Simulation summary

[hybrid DFT (HSE06)] atomic gold adsorbed on suspended monolayer 2H-MoS2 subjected to 2% equibiaxial tension: most stable charge with Fermi level in mid gap = 0.00 e, highest stable charge = 1 e, lowest stable charge = 0.00 e
[dielectric-dependent range-separated hybrid r2SCAN] interstitial Fe inside the layer in free-standing monolayer 2H-WSe2: most stable charge with Fermi level in mid gap = 0.00 e, highest stable charge = 1 e, lowest stable charge = -1 e